compound & symmetry & theory & result \\
\hline
Pd2Cu2Cd3Sn & R-3m & r2SCAN+rVV10 & magnetic moment 0.00 μB/atom \\
indium titanate & #5 & optB86b-vdW & formation energy -2.14 eV/atom \\